Simulation summary

crystal	symmetry	system	theory	cubic forces at classical thermal displacements percent of harmonic	four phonon percent of heat carrying phonons scattering	tunnelling percent of conductivity
Ca<sub>3</sub>Cu<sub>2</sub>O<sub>4</sub>Br<sub>2</sub>	I4/mmm	at 300 K	r2SCAN+rVV10	17	10	7
AgTaTeO<sub>6</sub>	P-31c	at 600 K	r2SCAN	20	24	31
SrPd<sub>3</sub>O<sub>6</sub>	Cmmm	at 600 K	r2SCAN	20	12	2
VSiF6	R-3	at 600 K	r2SCAN+U	20	28	11
CuScZrS<sub>4</sub>	Imma	at 300 K	r2SCAN	20	7	5
Mg2Al2Se5	P-3m1	at 600 K	r2SCAN+rVV10	28	14	6
Ru<sub>2</sub>Al<sub>3</sub>	I4/mmm	at 300 K	r2SCAN	13	4	1
PtSnS4	C2/m	at 300 K	r2SCAN+rVV10	14	5	0.00